1. hafnium germanate (C2/c, monoclinic), Rh replacing Ge (Rh_{Ge}), 1/4 substitution: r²SCAN+rVV10 computed max. energy gap near EF 1.044 eV, computed highest occupied to lowest unoccupied eigenvalue gap 0.518 eV
2. β-SeO2 (Pmc21), Ag substituting for Se (site 2 of 2), 1 in 8: DFT (PBEsol) total spin magnetic moment of the cell 1 Bohr magnetons, largest local magnetic moment (spin contribution) 0.417 Bohr magnetons
3. InGa₂NAs₂ (Imm2, orthorhombic), Si replacing Ga (Si_{Ga}) (next to 4 As), 25% Si substitution: r2SCAN meta-GGA a-axis lattice constant 3.795 Å, length of lattice vector b 3.851 Å, c-axis lattice parameter 16.42 Å, average distance from the dopant site to its 4 nearest neighbors 2.352 Å, ΔV/V (per-atom volumes) -0.001 %
4. MgAs₂O₆ (P3̄1m, trigonal): GAM computed max. energy gap near EF 3.338 eV, computed highest occupied to lowest unoccupied eigenvalue gap 3.338 eV
5. ordered Zr₀.₈Ti₀.₂C (R3̄m, rhombohedral), neutral N at an interstitial site (Nᵢ), 30 atoms per supercell, pure elements as reference: HSE06 hybrid DFT (remark: doubtful: it includes the strain energy of another functional's geometry) E_form 2.07 eV
6. ScFe₆Ge₄ (R3̄m, rhombohedral), Sb replacing Ge (Sb_{Ge}) (10-fold site), 1/16 substitution: MACE-MPA-0 (machine-learned potential) (remark: not the ground state) substitution energy 0.98 eV
7. V₂GaC (R3m, rhombohedral): MACE-MPA-0 (machine-learned potential) (remark: without LO-TO splitting) ω_max(Γ) 524 cm^-1
8. Ti₄TaRu₃Al₂ (110) surface (P4mm, tetragonal), 4.3-Å-thick slab: r2SCAN meta-GGA mean nearest-neighbor separation 2.510 Å, slab thickness between the outermost nuclei 3.191 Å, separation of the closest pair of atoms 2.425 Å
9. 6R-tantalum disulfide: r²SCAN+D3(BJ) density of states within about 0.4 eV of the Fermi energy 0.509 states/eV per atom
10. In6GaAlN8 (Pm), neutral N vacancy (site 6 of 8), 32-atom cell: HSE06 hybrid DFT (remark: doubtful: the moment doesn't fit the electron count, so bands are partly filled on this k-mesh) computed max. energy gap near EF 1.471 eV, computed highest occupied to lowest unoccupied eigenvalue gap 0.000 eV, total spin magnetic moment of the cell 0.750 Bohr magnetons, largest local magnetic moment (spin contribution) 0.092 Bohr magnetons
11. CrAl₃ (I4/mmm, tetragonal): PBEsol+DMFT maximum dynamically screened moment of a d shell in the paramagnetic state 1.679 Bohr magnetons, largest instantaneous d-electron local moment 2.498 Bohr magnetons
12. RuCoCu₂ (110) surface (P4/mmm, tetragonal), 8.8-Å-thick slab: HSE06 hybrid DFT (remark: doubtful) work function 4.38 eV
13. ScAgSe₂ (010) surface (P2₁2₁2₁, orthorhombic), 9.8-Å-thick slab: HISS computed bandgap energy 2.76 eV
14. In₂AlSb₃ (Pmmn, orthorhombic), neutral interstitial Al (Alᵢ), 24-atom host supercell: TM density of states within about 0.4 eV of the Fermi energy 0.377 states/eV per atom
15. ZrTaNb2 (P4/mmm): HSE06 hybrid DFT enthalpy of formation 0.09 eV per atom
16. ZnTe (F-43m), Ir substituting for Zn, 1 in 16: r2SCAN meta-GGA (remark: doubtful: two programs disagree under PBEsol) average distance from the dopant site to its 4 nearest neighbors 2.623 Å
17. rock-salt SrO (Fm-3m): DD-PBE0 computed max. energy gap near EF 5.549 eV, computed highest occupied to lowest unoccupied eigenvalue gap 5.549 eV [experimental value: band gap 5.8 eV]
18. GaAl₂B₂As₅ (R3m, rhombohedral): PET-OMat-S+D3(BJ) (machine-learned potential) average volume per atom 19.1 Å^3/atom
19. Nb₈Ru, thin (101)-oriented layer, ≈9-Å-thick layer, film plane {310} in the underlying cubic frame: r2SCAN meta-GGA work function 3.65 eV
20. Ba₂ZnO₃ (C2/c, monoclinic), As replacing O (As_{O}) (site 1 of 4), 1/12 substitution: r2SCAN meta-GGA a-axis lattice constant 6.035 Å, length of lattice vector b 11.32 Å, c-axis lattice parameter 13.16 Å, average distance from the dopant site to its 2 nearest neighbors 2.377 Å, ΔV/V (per-atom volumes) 7.428 %
21. Y₃NbRu₄ (P4/mmm, tetragonal), neutral Ru on the Nb site (Ru_{Nb}), 32-atom host supercell: r2SCAN meta-GGA average outward displacement of the defect's nearest neighbors 0.034 Å, largest host-atom relaxation distance 0.137 Å
22. Pb₅SSe₃Te (I4mm, tetragonal), neutral Pb monovacancy (V_{Pb}) (next to 5 Se and 1 Te), 30 atoms per supercell, pure elements as reference: DFT (PBEsol) E_form 2.37 eV
23. calcium oxide: DD-PBE0 computed max. energy gap near EF 6.391 eV, computed highest occupied to lowest unoccupied eigenvalue gap 6.391 eV [experimental value: band gap 6.9 eV (rocksalt)]
24. LaSc₅Al₄ (101) surface (P4/mmm, tetragonal), 13.2-Å-thick slab: r²SCAN+SOC work function 3.56 eV